a free-standing (101) film of 6 cation layers cut from tetragonal (P42/nmc) HfO2, indexed on a 3.6 × 3.6 × 5.2 Å cell, with 2 H2O taken up on each face, doped with 2 N for O and 1 O vacancy per 45 Å² cell, dopants in the second cation layer at the face with the lower vacuum level before doping by one-shot HSE06 on r2SCAN+rVV10 orbitals and geometries (remark: the same calculation in r2SCAN+rVV10 missed its lab check; includes the doped film's leaving its phase) → segregation energy relative to dopants at the film center (negative when segregation is favored) 0.051 eV per N
free-standing (111) slab of polar orthorhombic (Pca21) ZrO2 with 6 cation layers, polar axis c, with 1 × (OH⁻ added on the positive face and H⁺ added on the negative face), doped with 2 N for O and 1 O vacancy per 46 Å² cell, dopants in the outermost cation layer at the polarization's negative face by r2SCAN on r2SCAN+rVV10 geometries (remark: the same calculation in r2SCAN+rVV10 missed its lab check; includes a lasting rearrangement of the host; the doped film is only metastable with the dopants in the middle) → segregation energy relative to dopants at the film center (negative when segregation is favored) -0.691 eV per N